Calculated properties

Compound & Symmetry & Case & Functional & Remark & Result \\
\hline
Hf$_2$PdCu$_2$ & P4/mbm, no. 127 & - & optB86b-vdW & - & density of states within about 0.4 eV of the Fermi level 0.794 states/eV per atom \\
Be$_2$Ru & P6$_3$/mmc, no. 194 & - & r2SCAN & - & density of states within about 0.4 eV of the Fermi level 0.604 states/eV per atom \\
CaYRhPd & F-43m, no. 216 & neutral missing Pd atom (V$_{\mathrm{Pd}}$), 32 atoms/cell & HSE06 & - & density of states within about 0.4 eV of the Fermi level 0.364 states/eV per atom \\
Nb$_2$CrFe$_2$Ru & C2/m, no. 12 & - & r2SCAN & doubtful & density of states within about 0.4 eV of the Fermi level 1.062 states/eV per atom; spin polarisation near the Fermi level -15.31 %; largest spin moment on one atom 2.012 μB \\
Sr$_9$LaPd$_4$In$_2$ & P1, no. 1 & intermediate defect pair & r2SCAN & - & density of states within about 0.4 eV of the Fermi level 0.592 states/eV per atom; interaction energy of the pair (negative for attraction) 0.040 eV \\
Pt$_2$Bi$_3$Te & P-3, no. 147 & - & r2SCAN+SOC & - & density of states within about 0.4 eV of the Fermi level 0.453 states/eV per atom \\
HfZr7N8 & P-6m2 & - & HSE12s & - & density of states within about 0.4 eV of the Fermi level 0.210 states/eV per atom \\
NiAg$_2$CuIr$_3$ & Cm, no. 8 & - & BLYP & - & density of states within about 0.4 eV of the Fermi level 1.070 states/eV per atom \\
Zn$_2$CuAg$_{12}$ & Immm, no. 71 & - & r2SCAN & - & density of states within about 0.4 eV of the Fermi level 0.267 states/eV per atom; energy of mixing from CuAg4 and ZnAg4 in the Immm structure -2.634 meV/atom \\
ordered Fe$_3$Ga$_{0.5}$Al$_{0.5}$ & P4/mmm, no. 123 & Ni substitutional on Fe (Ni$_{\mathrm{Fe}}$) (next to 4 Al and 8 Fe), x_Ni = 8.33% & rVV10 & - & density of states within about 0.4 eV of the Fermi level 0.747 states/eV per atom; spin polarisation near the Fermi level -29.53 %; net spin moment of the cell 25.4 μB; largest spin moment on one atom 2.348 μB \\
NbPd9Ag2 & P4/mmm & - & LDA & - & density of states within about 0.4 eV of the Fermi level 0.859 states/eV per atom \\
Pd3Pt3Pb14 & R3m & - & LDA & - & density of states within about 0.4 eV of the Fermi level 0.503 states/eV per atom \\
Ca$_5$AuZn$_4$ & P4/mmm, no. 123 & Sr substitutional on Ca (Sr$_{\mathrm{Ca}}$) (site 2 of 3), x_Sr = 10% & vdW-DF-C09 & - & density of states within about 0.4 eV of the Fermi level 0.678 states/eV per atom \\
Rh$_2$Pt$_7$ & P-31m, no. 162 & - & OFR2 & - & density of states within about 0.4 eV of the Fermi level 1.586 states/eV per atom \\
L12 Ag$_3$In & - & Mn substitutional on In (Mn$_{\mathrm{In}}$), 1 of 8 replaced & LDA & - & density of states within about 0.4 eV of the Fermi level 0.333 states/eV per atom; spin polarisation near the Fermi level -8.64 %; net spin moment of the cell 4.079 μB; largest spin moment on one atom 3.896 μB \\
monoclinic AuBa₈N₂ & C2/m & Ba-site Sr (SrBa) (6-fold site), 4.17% Sr & AM05 & - & density of states within about 0.4 eV of the Fermi level 0.575 states/eV per atom \\